an O vacancy with added 2 H near the interface of amorphous SiO2 on amorphous InGaZnO4 (model 2), 2.3 Å into the amorphous InGaZnO4 from interface 1
functional: TASK
remark: one site in one model; one charge is only metastable; the glass itself may hold the carrier; the passivant doesn't stay bonded at the defect; the defect moves or rebonds away from this site; an unsure charge correction; its depth differs with its charge; the same calculation in HSE06 missed its lab check
transition level above valence band of amorphous InGaZnO4 (+4/+2): 2.55 eV

O vacancy with extra NH, near the a-Al2O3/a-InGaZnO4 interface, in the amorphous Al2O3, 5.1 Å away from interface 1
functional: HSE06 hybrid DFT
remark: one site in one model; this method missed its lab check
transition level above valence band of amorphous InGaZnO4 (+2/0): 1.11 eV